Calculated properties

r2SCAN+rVV10 predicts that perovskite SrTiO3 with 1 Al for Ti and 1 Nb for Ti in 4 formula units (lowest arrangement found, stress-free, space group P4/m) (remark: not checked against measurements) has an average length of the bonds to strontium of 2.702 angstrom, a min. Sr bond length of 2.630 angstrom, an effective number of neighbours coordinating strontium of 10.9, a maximum displacement of strontium atoms from their ideal sites of 0.15 angstrom, an average length of the bonds to niobium of 1.978 angstrom and a min. Nb bond length of 1.977 angstrom.
r2SCAN+rVV10 gives perovskite SrTiO3 with 1 Y for Ti and 1 Ta for Ti in 4 formula units (lowest arrangement found, stress-free, space group P1) (remark: not checked against measurements) an average length of the bonds to strontium of 2.703 angstrom, a min. Sr bond length of 2.504 angstrom, an effective number of neighbours coordinating strontium of 9.1, a maximum displacement of strontium atoms from their ideal sites of 0.20 angstrom, an average length of the bonds to titanium of 1.932 angstrom and a min. Ti bond length of 1.850 angstrom.
r2SCAN+rVV10 predicts that Hf-alloyed SrTiO3 perovskite with 2 Hf on the Ti sublattice per 8 formula units (one quasi-random cell, stress-free, space group Cc) (remark: not checked against measurements; functionals give different space groups) has an average length of the bonds to strontium of 2.721 angstrom, a min. Sr bond length of 2.475 angstrom, an effective number of neighbours coordinating strontium of 10.4, a maximum displacement of strontium atoms from their ideal sites of 0.16 angstrom, an average length of the bonds to hafnium of 2.051 angstrom and a min. Hf bond length of 2.019 angstrom.
r2SCAN+rVV10 gives SrTiO3 perovskite ((111) film at -3% biaxial strain, space group C2/m) (remark: not checked against measurements) an average length of the bonds to strontium of 2.686 angstrom, a min. Sr bond length of 2.561 angstrom, an effective number of neighbours coordinating strontium of 11.2, a maximum displacement of strontium atoms from their ideal sites of 0.02 angstrom, an average length of the bonds to titanium of 1.930 angstrom and a min. Ti bond length of 1.923 angstrom.
r2SCAN+rVV10 predicts that Sr- and O-deficient SrHfO3 perovskite (1 V_Sr and 1 V_O in 8 formula units) (lowest arrangement found, stress-free, space group Pm) (remark: not checked against measurements) has an average length of the bonds to strontium of 2.688 angstrom, a min. Sr bond length of 2.505 angstrom, an effective number of neighbours coordinating strontium of 8.4, a maximum displacement of strontium atoms from their ideal sites of 0.26 angstrom, an average length of the bonds to hafnium of 2.062 angstrom and a min. Hf bond length of 1.951 angstrom.